Simulation summary

## MoOF2 adsorbed on Mo(110)
detailed balance with unit sticking on RPBE//rev-vdW-DF2 results
remark: the same calculation in rev-vdW-DF2 missed its lab check on binding energies; some starts fell apart, so it may be short-lived
log10 of the thermal desorption rate constant k_des in s⁻¹ at 200 °C: -13.8
log10 of the thermal desorption rate constant k_des in s⁻¹ at 300 °C: -8.3
log10 of the thermal desorption rate constant k_des in s⁻¹ at 400 °C: -4.4

## BMe3 adsorbed on amorphous SiO2 with 4.1 OH per nm², coverage 0.69 per nm², intact
r²SCAN+rVV10 results
remark: one small patch, and a learned potential made the glass; the surface is metastable, as it has a lower form
net QTAIM charge of the adsorbate: 0.03 e
adsorption-induced vacuum level shift: -0.06 eV